DFT results

Compound, Case, Functional, Remark, Initial-state contribution to the Ga 1s binding energy shift from the average over Ga atoms in the defect-free film [eV], "Ga 1s binding energy shift in the initial-state approximation, relative to the same atom without the defect [eV]"
a-InGaZnO₄, "Ga atom (bonded to 4 O; 2.27 Å from the defect) at interstitial H (charge +1; as a hydroxyl; nearest metals Ga at 2.3 Å, Ga at 2.4 Å, Zn at 2.6 Å, Zn at 2.6 Å and Ga at 2.9 Å)", r2SCAN, "not checked against measurements; a learned potential made the glass; without the cell's charged background, about 0.2 eV higher per unit of positive charge; with the core hole its sign may differ", 0.04, 0.22